Simulation summary

Na<sub>2</sub>LiPuCl<sub>6</sub> in R3 by r2SCAN+rVV10 → density of states effective mass for electrons 21 mₑ, conduction band effective density of states N<sub>c</sub> at 300 K 2.4e+21 cm⁻³, E(next same-spin CB) − E(lowest CB) 0.01 eV, energy separation to the opposite-spin conduction band minimum 1.64 eV, hole DOS effective mass 28 mₑ, valence-band effective DOS at 300 K 3.7e+21 cm⁻³
α-LiFePO<sub>4</sub> by r2SCAN+U → density of states effective mass for electrons 3.9 mₑ, conduction band effective density of states N<sub>c</sub> at 300 K 1.9e+20 cm⁻³, E(next same-spin CB) − E(lowest CB) 0.00 eV, hole effective mass 48 mₑ, hole DOS effective mass 26 mₑ, valence-band effective DOS at 300 K 3.4e+21 cm⁻³
Cs<sub>4</sub>CaNi<sub>3</sub>F<sub>12</sub> in R-3m by r2SCAN+U → density of states effective mass for electrons 17 mₑ, conduction band effective density of states N<sub>c</sub> at 300 K 1.8e+21 cm⁻³, E(next same-spin CB) − E(lowest CB) 0.00 eV, energy separation to the opposite-spin conduction band minimum 1.05 eV, hole DOS effective mass 19 mₑ, valence-band effective DOS at 300 K 2e+21 cm⁻³
TlBaO2Br in Cmcm by r2SCAN meta-GGA → density of states effective mass for electrons 0.55 mₑ, conduction band effective density of states N<sub>c</sub> at 300 K 1e+19 cm⁻³, energy of the next conduction band above the lowest one 0.89 eV, hole effective mass 2.7 mₑ, hole DOS effective mass 2.6 mₑ, valence-band effective DOS at 300 K 1.1e+20 cm⁻³
NaMgNpBr<sub>6</sub> in P-31c by r2SCAN+rVV10 → density of states effective mass for electrons 24 mₑ, conduction band effective density of states N<sub>c</sub> at 300 K 3e+21 cm⁻³, E(next same-spin CB) − E(lowest CB) 0.00 eV, energy separation to the opposite-spin conduction band minimum 0.84 eV, hole effective mass 31 mₑ, hole DOS effective mass 11 mₑ
Bi4Cu4S9 in Pnma by r2SCAN meta-GGA → density of states effective mass for electrons 1.2 mₑ, conduction band effective density of states N<sub>c</sub> at 300 K 3.2e+19 cm⁻³, energy of the next conduction band above the lowest one 0.00 eV, hole effective mass 0.88 mₑ, hole DOS effective mass 2.0 mₑ, valence-band effective DOS at 300 K 6.9e+19 cm⁻³
CaB<sub>4</sub>Se<sub>7</sub> in Pmn2<sub>1</sub> by r2SCAN meta-GGA → density of states effective mass for electrons 1.6 mₑ, conduction band effective density of states N<sub>c</sub> at 300 K 4.9e+19 cm⁻³, energy of the next conduction band above the lowest one 0.10 eV, hole effective mass 1.5 mₑ, hole DOS effective mass 3.1 mₑ, valence-band effective DOS at 300 K 1.4e+20 cm⁻³
Ac<sub>2</sub>CoMnO<sub>6</sub> in Fm-3m by r2SCAN+U → density of states effective mass for electrons 1.1 mₑ, conduction band effective density of states N<sub>c</sub> at 300 K 2.9e+19 cm⁻³, E(next same-spin CB) − E(lowest CB) 1.75 eV, energy separation to the opposite-spin conduction band minimum 0.82 eV, hole effective mass 0.61 mₑ, hole DOS effective mass 2.9 mₑ
PdAlF<sub>6</sub> in P-1 by r2SCAN meta-GGA → density of states effective mass for electrons 36 mₑ, conduction band effective density of states N<sub>c</sub> at 300 K 5.4e+21 cm⁻³, E(next same-spin CB) − E(lowest CB) 0.54 eV, hole effective mass 24 mₑ, hole DOS effective mass 16 mₑ, valence-band effective DOS at 300 K 1.7e+21 cm⁻³
Cs4Th2(P2S6)3 in P-1 by r2SCAN+rVV10 → density of states effective mass for electrons 5.6 mₑ, conduction band effective density of states N<sub>c</sub> at 300 K 3.3e+20 cm⁻³, energy of the next conduction band above the lowest one 0.00 eV, hole effective mass 3.5 mₑ, hole DOS effective mass 5.1 mₑ, valence-band effective DOS at 300 K 2.9e+20 cm⁻³
Mg14TiVO16 in P4/mmm by r2SCAN+U → density of states effective mass for electrons 0.37 mₑ, conduction band effective density of states N<sub>c</sub> at 300 K 5.7e+18 cm⁻³, E(next same-spin CB) − E(lowest CB) 0.32 eV, hole effective mass 34 mₑ, hole DOS effective mass 14 mₑ, valence-band effective DOS at 300 K 1.4e+21 cm⁻³
Ra<sub>3</sub>Fe<sub>3</sub>TaSi<sub>2</sub>O<sub>14</sub> in P321 by r2SCAN+U → density of states effective mass for electrons 6.9 mₑ, conduction band effective density of states N<sub>c</sub> at 300 K 4.5e+20 cm⁻³, E(next same-spin CB) − E(lowest CB) 0.00 eV, energy separation to the opposite-spin conduction band minimum 0.09 eV, hole effective mass 6.7 mₑ, hole DOS effective mass 3.9 mₑ